formula  functional  remark  Em of the Co–vacancy complex on Ru sites, ∥ [11̄00] [eV]  Em of the Co–vacancy complex on Ru sites, ∥ [112̄6̄] [eV]
Co diffusion along the (11-21)[1-100] symmetric tilt grain boundary in hcp Ru  r²SCAN  this method missed its lab check  1.39  1.39